Simulation summary

Formula, Symmetry, System, Theory, Remark, Magnetic moment per atom [μB/atom], experiment
RhAg2F8, "C2/m, no. 12", "(100) slab, t_film = 4.8 Å", HISS, "doubtful: the cells may be in different spin or electronic states, so their differences needn't come from the stated change", 0.2, -
MnCo4Al5, "P4/mmm, no. 123", "(110) slab, t_film = 8.0 Å", vdW-DF-C09, -, 0.2, -
CoPd3, "P4/mmm, no. 123", -, LDA, -, 0.7, CoPd3 (phase not stated): saturation moment per atom = 0.84 μB
CrTiZrN3, I4mm, -, LDA, -, 0.4, -
IrF4, "Fdd2, no. 43", "(010) slab, t_film = 9.5 Å", PBEsol, -, 0.4, -
UCuGa, P63/mmc, "(10-10) surface, 7.9 Å film", r2SCAN, -, 0.8, -
MgSc2Fe, "P4/mmm, no. 123", "(110) slab, t_film = 4.4 Å", r2SCAN+SOC, -, 0.3, -
Hf3V2S10, "C2/m, no. 12", -, LDA, -, 0.1, -